DFT results

[PBE+D3(BJ)] TiVSSe3 (space group Pm): magnetic moment = 0.16 μB per atom
[rVV10] Ge2VBiS5 (space group P3m1), at p = 6 GPa: magnetic moment = 0.22 μB per atom
[vdW-DF-cx] Cr4AlCuS8 (space group F-43m): magnetic moment = 0.85 μB per atom
[DFT (PBE)] HfFe2ZnO6 (space group R3), sheared by +1.5% between the [0001] and [11-20] axes: magnetic moment = 0.00 μB per atom
[DFT (PBEsol)] Fe2Pd (space group C2/c): magnetic moment = 1.92 μB per atom
[r2SCAN meta-GGA] TlMn6NaO12 (space group P2): magnetic moment = 1.00 μB per atom
[DFT (PBEsol)] Ga2AlPtEu (space group Imm2): magnetic moment = 1.36 μB per atom
[AM05] Cr2SbTe (space group P-6m2), -2.4% (0001) biaxial strain: magnetic moment = 1.45 μB per atom
[HSE06 hybrid DFT] Mn2Ba3O8 (space group R-3m): magnetic moment = 0.31 μB per atom
[DFT (PBE)] Ni3Co3Fe2 (space group Pmmm), -1.2% [100] uniaxial strain: magnetic moment = 1.49 μB per atom
[r2SCAN0] Fe2BiAlO6 (space group R3): magnetic moment = 0.00 μB per atom
[HSEsol] PtMnSr2O6 (space group P4/mmm): magnetic moment = 0.38 μB per atom